DFT-r2SCAN gives an O atom (bonded to 2 In and 2 Zn; 3.40 Å from the defect) at an O vacancy holding one H (charge +1; as H on metal; the missing O was bonded to 1 Ga and 2 Zn; nearest metals Ga at 1.9 Å, Zn at 2.1 Å, Zn at 2.2 Å, Zn at 3.0 Å and Ga at 3.0 Å) in amorphous InGaZnO4 of low density (5.24 g/cm³) (remark: such values missed their lab check; a learned potential made the glass; includes a lasting rearrangement of the glass) an electric quadrupole coupling constant C_Q of the O-17 nucleus of -1.45 MHz and an asymmetry parameter of the nuclear quadrupole interaction of 0.53.